{"compound": "MgSr4Ba5 (110) surface", "space_group": "P4/mmm", "system": "film thickness 9.2 Å", "method": "DFT (PBEsol)", "surface energy σ [J/m2]": 0.39}
{"compound": "wolframite-type nickel tungstate", "system": "P-for-Ni substitution (P_Ni), sublattice concentration 1/4", "method": "DFT (PBEsol)", "remark": "not the ground state", "substitutional energy [eV]": -0.05}
{"compound": "wurtzite zinc sulfide", "system": "Cr-for-Zn substitution (Cr_Zn), 12.5% Cr substitution", "method": "PBEsol+DMFT", "largest lasting magnetic moment of any d shell in the paramagnetic regime [Bohr magnetons]": 3.864, "maximum instantaneous local moment of a d shell [Bohr magnetons]": 3.936}
{"compound": "AlFeMnTi", "space_group": "F-43m", "system": "Cd-for-Al substitution (Cd_Al), sublattice concentration 1/8", "method": "DFT (PBEsol)", "mean density of states in a window of roughly ±0.4 eV centred on E_F [states/eV per atom]": 0.837, "spin polarisation near the Fermi level [%]": -72.29, "M_tot per cell [Bohr magnetons]": 16.64, "highest spin moment of any atom [Bohr magnetons]": 1.834}
{"compound": "Ir4Mo11Cd", "space_group": "I4_1/amd", "system": "well-separated dopants", "method": "DFT (r2SCAN)", "shortest Cd–Cd distance [Å]": 5.571}
{"compound": "Al8Ge", "space_group": "I4/mmm", "system": "neutral antisite Ge on the Al sublattice (Ge_Al) (next to 11 Al and 1 Ge), 27-atom supercell, Ge-rich conditions", "method": "SCAN+rVV10", "remark": "doubtful: it includes the strain energy of another functional's geometry", "formation energy [eV]": 0.30}
{"compound": "TaNb5As3P3", "space_group": "Imm2", "system": "neutral Nb vacancy (site 2 of 5), 48-atom cell, from the pure elements", "method": "DFT (r2SCAN)", "formation energy [eV]": 4.23}
{"compound": "Bi3InTe6", "space_group": "Cmc21", "system": "(010) surface, 7.6 Å film", "method": "revTPSS", "electron affinity (EA) [eV]": 4.26}
{"compound": "Ca3RhIn3Ge2", "system": "(10-10) film, about 13 Å thick (on the ordered crystal's own axes), with Y for the outermost Ca", "method": "DFT (PBEsol)", "mean nearest-neighbour distance [Å]": 2.835, "separation of the outermost nuclei along the surface normal [Å]": 11.01, "nearest-neighbor distance between a substituted site and the rest of the film [Å]": 2.735}
{"compound": "Ti2TaAlC2", "space_group": "P-3m1", "system": "Si substituting for C (next to 3 Ta and 3 Ti), 1 in 16", "method": "SOGGA11", "mean density of states in a window of roughly ±0.4 eV centred on E_F [states/eV per atom]": 0.361}
{"compound": "Hg2ZnSe3", "space_group": "P3m1", "system": "(11-20) surface, 6.3 Å film", "method": "DFT (r2SCAN)", "electron affinity (EA) [eV]": 4.39}
{"compound": "V5Ba2O9", "space_group": "P4/mmm", "system": "neutral antisite Ba on the vanadium sublattice (Ba_V) (6-fold site), 32-atom simulation cell, with respect to the elemental phases", "method": "DFT (PBEsol)", "formation energy [eV]": 7.13}
{"compound": "BiYO3", "space_group": "C2/c", "system": "Zr-for-Bi substitution (Zr_Bi), sublattice concentration 1/8", "method": "DFT (LDA)", "remark": "doubtful: it includes the strain energy of another functional's geometry", "substitutional energy [eV]": -6.04}
{"compound": "Ga3Cu2Ca", "space_group": "P6/mmm", "system": "Au-for-Cu substitution (Au_Cu), sublattice concentration 1/12", "method": "vdW-DF2", "mean density of states in a window of roughly ±0.4 eV centred on E_F [states/eV per atom]": 0.280}
{"compound": "NbTaSi (110) surface", "space_group": "Fmmm", "system": "film thickness 8.8 Å", "method": "hybrid DFT (HSE06)", "calculated bandgap energy [eV]": 0.00}
{"compound": "ZrHfN2", "space_group": "P-6m2", "method": "HISS", "mean density of states in a window of roughly ±0.4 eV centred on E_F [states/eV per atom]": 0.195}